{"compound": "clean (0001) surface of β-Si₃N₄", "system": "surface N atom (bonded to 2 Si, and to C of the adsorbate; 0.3 Å below the adsorbate-free surface's top heavy atom; one of 2 alike) beside intact adsorbed Mo(CO)6, adsorption density 0.67 nm⁻²", "method": "PBEsol ΔSCF on r2SCAN+rVV10 geometries", "remark": "its lab check passed, but had no case like this; the surface is metastable, as it has a lower form; at best metastable, as a reacted form is lower", "core-level N 1s binding energy (from the vacuum level of the adsorbate-free surface, calibrated to one measured line) [eV]": 404.05, "core-level N 1s binding-energy shift (relative to the substrate's own line) [eV]": 1.23}
{"compound": "WO₃ (tungsten trioxide)", "space_group": "P2₁/c", "system": "Pd-for-W substitution (PdW)", "method": "DD-RSH-CAM", "remark": "the carriers may be the host's own; a charge may not be stable", "highest stable charge [e]": 2}
{"compound": "Ga-Zn-O in the amorphous phase (Ga:Zn at. ratio 1:5)", "system": "Zn atom (bonded to 4 O at 1.90 to 2.34 Å), sample 4, generated by quenching, no defect introduced", "method": "r2SCAN with semicore states", "remark": "such values missed their lab check; a learned potential made the glass", "quadrupole coupling C_Q of ⁶⁷Zn [MHz]": 24.0}
{"compound": "isolated gold adatom on the (100) surface of copper subjected to 1.5% tensile biaxial strain", "method": "transition-state theory on RPBE with r2SCAN+rVV10's prefactor", "remark": "not checked against measurements; the prefactor is assumed, and may be tenfold off", "rate per path of exchange with a surface atom (25 °C) [s⁻¹]": 2.3, "rate per path of exchange with a surface atom (100 °C) [s⁻¹]": 580, "rate per path of exchange with a surface atom (250 °C) [s⁻¹]": 320000, "rate per path of exchange with a surface atom (400 °C) [s⁻¹]": 1.1e+07}
{"compound": "CH₃CHCHC(CH₃)O_ads → CH₃CCHC(CH₃)O_ads + H_ads on aluminum-terminated Ni₂Al₃(101̄1)", "method": "harmonic transition-state theory on rev-vdW-DF2", "remark": "this method missed its lab check on barriers", "log10 of the forward rate constant in s⁻¹ (200 °C)": -2.0, "log10 of the forward rate constant in s⁻¹ (300 °C)": 0.6, "log10 of the forward rate constant in s⁻¹ (400 °C)": 2.4, "log10 of the backward rate constant in s⁻¹ (300 °C, per site at unit coverages)": 3.0, "log10 of the reaction probability per collision from the gas (300 °C)": 0.0}
{"compound": "hexagonal lanthanum oxide", "space_group": "P3̄m1", "system": "Sb-for-La substitution (SbLa), charge +1, spin 1/2, about C3v symmetry, nucleus: La with 7 O at 2.40 to 2.75 Å, 5.65 Å from the atom with the most spin, mean of 3 alike", "method": "HSE06", "remark": "this charge is never the stable one; the isotropic part lacks core polarization", "isotropic ¹³⁹La hyperfine coupling a [MHz]": 9.46, "axial ¹³⁹La hyperfine coupling b (A∥ = a + 2b) [MHz]": 1.44}
{"compound": "bare (0001) surface of α-Al₂O₃", "system": "ordered monolayer of the phosphonic acid C6H2F5O3P (R-PO(OH)2 → RPO3H* + H*, R = pentafluorophenyl, H* on a surface anion), areal density 3.41 nm⁻², 2-molecule supercell", "method": "rev-vdW-DF2", "remark": "this kind of calculation missed its lab check; protons moved, so the layer isn't quite the equation's product; includes a rearrangement of the surface", "monolayer thickness (from the uncoated surface's top atom to the molecules', not counting H) [Å]": 8.5}
{"compound": "Pt(NH₂)F₅ + NH₃ → Pt(NH₂)₂F₄ + HF protolysis transition state in the gas phase", "system": "triplet pathway", "method": "ωB97X-D3(BJ)", "Pt-F distance (breaking bond) [Å]": 2.74, "Pt-F Mayer bond order (breaking bond)": 0.15, "H-N distance (breaking bond) [Å]": 1.71, "H-N Mayer bond order (breaking bond)": 0.09, "Pt-N distance (forming bond) [Å]": 2.62, "Pt-N Mayer bond order (forming bond)": 0.17}
{"compound": "CHOH adsorbed on Ru(10-15) precovered with 2.4 Me-amd per nm²", "system": "1.69 nm² cell, Me-amd: N,N'-dimethylacetamidinate", "method": "RPBE//rev-vdW-DF2", "remark": "the same calculation in rev-vdW-DF2 missed its lab check on clean surfaces", "formation energy (against CH4(g), H2O(g) and H2(g)) [eV]": 2.40}
{"compound": "diffusion of the pair of substitutional C and a vacancy on Si sites along the (101) twin boundary in MnP-type NiSi", "method": "RPBE", "remark": "not checked against measurements", "migration barrier (along [010]) [eV]": 0.81, "migration barrier (along [-101]) [eV]": 1.37, "migration barrier in the easiest direction minus the bulk's [eV]": 0.05, "migration barrier in the easiest direction minus the bulk's, plus the segregation energy [eV]": -0.18}
{"compound": "clean (110) surface of RuAl", "system": "surface Ru atom (bonded to 6 Al and 4 Ru, and to 2 C and Co of the adsorbate; 0.2 Å above the adsorbate-free surface's top heavy atom; one of 2 alike) beside intact adsorbed CoCp2, adsorption density 1.00 nm⁻²", "method": "r2SCAN+rVV10", "remark": "partly dissociated, with a bond stretched by over 18%; may be in another magnetic state; at best metastable, as a reacted form is lower", "bond length Ru-Co (to the adsorbate) [Å]": 2.66}
{"compound": "the reaction CH3CCH* → CH3CC* + H* on Al-terminated NiAl(100)", "method": "r2SCAN+rVV10//rev-vdW-DF2", "remark": "not checked against measurements", "reaction energy (each species adsorbed separately) [eV]": 0.35}
{"compound": "octafluorocyclobutane adsorbed on Ge(100)-(2×1), with one H on each dimer atom", "system": "molecular adsorption, coverage 0.78 nm⁻²", "method": "r2SCAN+rVV10", "net Bader charge on the adsorbate [e]": -0.06, "vacuum level shift on adsorption [eV]": 0.01}
{"compound": "Ga-Zn-O in the amorphous phase (Ga:Zn at. ratio 5:1)", "system": "Ga atom (with a share of the trapped electrons; neighbours O at 1.86 and 1.98 Å; H at 1.63 Å; nearest metal Ga at 2.56 Å; 1.62 Å from the defect) at an O vacancy with one H 2.9 Å away (charge -1; as H on metal; the missing O was bonded to 3 Ga; the metals nearest to the vacant site are Ga at 1.5 Å, Ga at 1.6 Å, Ga at 2.1 Å, Ga at 3.1 Å and Ga at 3.5 Å)", "method": "LAK on r2SCAN geometries", "remark": "such values missed their lab check; a learned potential made the glass; metals trap two of the electrons", "quadrupole coupling C_Q of ⁷¹Ga [MHz]": 21.9, "field-gradient asymmetry η": 0.48}
{"compound": "Mo₂C (dimolybdenum carbide)", "space_group": "Pbcn", "system": "V dissolved, rich limits from the elemental reference phases or the onset of spontaneous vacancy formation, neglecting secondary compound phases", "method": "r2SCAN", "remark": "not checked against measurements", "equilibrium activation energy of diffusion as an interstitial, from its most stable site (Mo-rich) [eV]": 5.75, "equilibrium activation energy of diffusion as an interstitial, from its most stable site (C-rich) [eV]": 6.01}
{"compound": "wurtzite ZnO", "space_group": "P63mc", "system": "vanadium (V, which isn't a vacancy) on Zn's site, charge +1, spin 1, about C3v symmetry, nucleus: O with 4 Zn at 1.96 to 1.98 Å, 3.8 Å from the atom with the most spin, mean of 6 alike", "method": "r2SCAN on HSE06 geometries", "remark": "in a test radical the isotropic part was over 25% off the all-electron value", "isotropic ¹⁷O hyperfine coupling a [MHz]": -0.44, "axial ¹⁷O hyperfine coupling b (A∥ = a + 2b) [MHz]": -0.16}
{"compound": "the reactant complex of the gas-phase ligand exchange AlF3 + BBr3 → AlBrF2 + BBr2F", "system": "singlet", "method": "r2SCAN-D4//ωB97X-D3(BJ)", "remark": "not checked against measurements", "enthalpy at 298 K relative to the separated reactants [kJ/mol]": -47.0}
{"compound": "zircon-type hafnium silicate", "system": "Al-Ti pair (AlSi–TiHf), ground-state configuration in each charge state", "method": "DD-r2SCAN", "remark": "not checked against measurements", "transition level above valence band (0/-1) [eV]": 1.51, "pressure coefficient of the transition level's height above the valence band (0/-1) [meV/GPa]": -3, "pressure coefficient of the transition level's depth below the conduction band (0/-1) [meV/GPa]": 27}
{"compound": "reaction Co(iPr-amd)2(g) + 9/10 (CH3)3CNH2(g) → Co(s) + 9/10 CH3C(CH2)NH2(g) + 39/10 CH3CH2CH3(g) + 6/5 CHCNH2(g) + 14/5 HCN(g)", "system": "iPr-amd: N,N'-diisopropylacetamidinate", "method": "ωB97M(2) with measured sublimation enthalpies", "remark": "the same calculation in ωB97M-V missed its lab check", "reaction enthalpy at 298 K [eV]": 5.35}
{"compound": "zinc-blende SiGe", "space_group": "F4̄3m", "system": "Mn in an interstitial position (Mnᵢ), an ordered alloy, charge +1, spin 2, about C3v symmetry, nucleus: Si with 1 Mn at 2.40 Å and 4 Ge at 2.40 to 2.47 Å, 2.4 Å from the atom with the most spin", "method": "HSE06", "remark": "the isotropic part lacks core polarization", "isotropic ²⁹Si hyperfine coupling a [MHz]": 17.7, "axial ²⁹Si hyperfine coupling b (A∥ = a + 2b) [MHz]": 1.35}
{"compound": "clean GaSb(110)", "system": "neutral P atom on Sb's site, 1.58 nm² cell", "method": "HSE06-D3(BJ)//r2SCAN+rVV10", "remark": "r2SCAN+rVV10 missed its lab check", "segregation energy from the sixth atomic layer to the top atomic layer (negative if favourable) [eV]": 0.08, "segregation energy from the sixth atomic layer to the second atomic layer (negative if favourable) [eV]": -0.12, "segregation energy from the sixth atomic layer to the third atomic layer (negative if favourable) [eV]": 0.04, "segregation energy from the sixth atomic layer to the fourth atomic layer (negative if favourable) [eV]": -0.01}
{"compound": "(101) surface of α-cristobalite SiO₂ with a single-silanol density of 4.9 nm⁻²", "system": "Zr atom (bonded to 4 O, and to O of the surface) of intact adsorbed Zr(OiPr)4, adsorption density 0.61 nm⁻²", "method": "HSE06 ΔSCF on r2SCAN+rVV10 geometries", "remark": "its lab check passed, but had no case like this; its calibration, in a metal, may not carry over; at best metastable, as a reacted form is lower; less sure for a transition metal in a compound", "core-level Zr 3d5/2 binding energy (from the vacuum level of the adsorbate-free surface, calibrated to one measured line) [eV]": 186.64}
{"compound": "4H-silicon carbide", "system": "F-for-C substitution adjacent to a vanadium-for-Si substitution, 4H polytype, charge +2, spin 1, on the hexagonal site of C and the quasi-cubic site of Si, about C1 symmetry, nucleus: Si with 4 C at 1.86 to 1.89 Å, 3.09 Å from the atom with the most spin", "method": "HSE06", "remark": "the isotropic part lacks core polarization", "isotropic ²⁹Si hyperfine coupling a [MHz]": -13.4, "axial ²⁹Si hyperfine coupling b (A∥ = a + 2b) [MHz]": -1.08}
{"compound": "surface step MoBr₄* + H* → MoBr₃* + HBr* on the Si-terminated (112) surface of tetragonal MoSi₂ with 7.3 pre-adsorbed H per nm²", "system": "in-plane cell area 1.24 nm²", "method": "harmonic transition-state theory on optB88-vdW//rev-vdW-DF2", "remark": "the same calculation in rev-vdW-DF2 missed its lab check on clean surfaces' barriers; the surface itself rearranges; the layer rearranges into a higher form than its reference, and a lower one may exist; only an estimate, as no saddle converged; may be too fast, as any rise to the separated fragments isn't counted", "log10 of the forward rate constant in s⁻¹ (200 °C, per site at unit coverages)": -3.8, "log10 of the forward rate constant in s⁻¹ (300 °C, per site at unit coverages)": -0.7, "log10 of the forward rate constant in s⁻¹ (400 °C, per site at unit coverages)": 1.5}